r2SCAN+rVV10 predicts that tetragonal NbF₄ (niobium tetrafluoride) (I4/mmm, No. 139) has a calculated band gap of 0.0 eV.
hybrid DFT (HSE06) gives a (110) slab of MgZrPd₂ (thickness of about 9 Å, with substitution of the outermost Mg by Zn) a calculated band gap of 0.0 eV.